DFT results

When neutral H at an interstitial site in Ba₃Nb₄O₁₂ (Im3̄m) (38-atom host supercell, chemical potentials taken from the elemental phases) is calculated with MACE-MPA-0 (machine-learned potential), the formation energy E_f is 0.6 eV.

We ran PET-OMat-S (machine-learned potential) on neutral antisite Sb on the Se sublattice in Sb₂SeTe₂ (Pnma) (40-atom host supercell, chemical potentials taken from the elemental phases) (remark: doubtful: it relaxed to a cell whose proportions differ from the given one's by over 8%) and found that its formation energy E_f is 1.2 eV.

When neutral antisite Sn on the Co sublattice (10-fold site) in HfCoSn (P6̄2c) (36-atom host supercell, chemical potentials taken from the elemental phases) is calculated with r2SCAN meta-GGA, the formation energy E_f is 1.9 eV.

When a neutral Y-on-Sc antisite in YSc2N (R-3m) (36-atom cell, from the pure elements) is calculated with r2SCAN meta-GGA (remark: doubtful: it includes the strain energy of another functional's geometry), the formation energy E_f is 0.4 eV.

We ran SevenNet-0+D3(BJ) (machine-learned potential) on neutral antisite Ga on the In sublattice (next to 2 P and 2 Sb) in In₂Ga₃P₂Sb₃ (Cm) (30-atom host supercell, chemical potentials taken from the elemental phases) and found that its formation energy E_f is -0.2 eV.

We ran HSE06 hybrid DFT on neutral interstitial In in InGa₃Al₂P₆ (C2) (36-atom host supercell, chemical potentials taken from the elemental phases) (remark: doubtful: it includes the strain energy of another functional's geometry) and found that its formation energy E_f is 4.7 eV.

We ran r2SCAN meta-GGA on neutral antisite Au on the Ag sublattice (10-fold site) in Au₈Ag₃Ga₂ (Cmmm) (26-atom host supercell, chemical potentials taken from the elemental phases) and found that its formation energy E_f is 0.1 eV.

We ran SevenNet-l3i5 (machine-learned potential) on neutral antisite As on the Ga sublattice (next to 4 Sb) in InGa₂AsSb₂ (P3m1) (24-atom host supercell, chemical potentials taken from the elemental phases) and found that its formation energy E_f is 1.1 eV.

We ran DFT (PBEsol) on a neutral Sc vacancy (14-fold site) in Sc₃PdO (Cmcm) (30-atom host supercell, chemical potentials taken from the elemental phases) and found that its formation energy E_f is 2.5 eV.

We ran r2SCAN meta-GGA on a neutral Al vacancy in Ti₂MnFeRh₂Al₂ (P4̄m2) (32-atom host supercell, chemical potentials taken from the elemental phases) (remark: doubtful) and found that its formation energy E_f is 3.1 eV.

When a neutral Hf vacancy in HfAlC₂ (P4/mmm) (32-atom host supercell, chemical potentials taken from the elemental phases) is calculated with r2SCAN+SOC, the formation energy E_f is 8.6 eV.

We ran r2SCAN+rVV10 on a neutral Mn vacancy in alpha-PbO2-type manganese difluoride (24-atom host supercell, F-rich regime) (remark: doubtful: it includes the strain energy of another functional's geometry) and found that its formation energy E_f is -4.6 eV.

We ran DFT (PBEsol) on neutral O at an interstitial site in YNi₃Zn₂ (Cmmm) (36-atom host supercell, chemical potentials taken from the elemental phases) and found that its formation energy E_f is -1.4 eV.

We ran DFT (PBEsol) on a neutral W vacancy (site 1 of 3) in W₇Mo (R3̄m) (32-atom host supercell, W-rich regime) (remark: doubtful) and found that its formation energy E_f is 3.5 eV.

We ran r2SCAN meta-GGA on a neutral O vacancy (site 2 of 4) in W₂ReO₉ (Cmmm) (24-atom host supercell, chemical potentials taken from the elemental phases) and found that its formation energy E_f is 4.4 eV.

When neutral antisite Hf on the Zr sublattice (site 1 of 4) in Hf₃Zr₄TiN₈ (Cm) (48-atom host supercell, chemical potentials taken from the elemental phases) is calculated with DFT (PBEsol), the formation energy E_f is 0.1 eV.